Within GGA-PBE, monoclinic Nb2W2S5TeSe2 [No. 6] (remark: doubtful: it includes the strain energy of another functional's geometry) is found to have a mixing energy relative to Nb2W2S5Se3 and Nb2W2S5Te3 in the Pm structure of -5.310 meV atom⁻¹.